First-principles data

Calculations on a Ga atom (bonded to 4 O; 2.80 Å from the defect) at interstitial H (charge -1; as H on metal; nearest metals Zn at 1.6 Å, Zn at 1.8 Å, Ga at 2.8 Å, Ga at 3.0 Å and In at 3.1 Å) in amorphous InGaZnO4 generated with a cooling rate of 3 K/ps with DFT (r2SCAN) (remark: such values missed their lab check; a learned potential made the glass; usually not the lowest form at this charge) yield a ⁷¹Ga quadrupole coupling C_Q (eQV_zz/h) of 26.9 MHz and a quadrupolar asymmetry parameter ηQ of 0.73.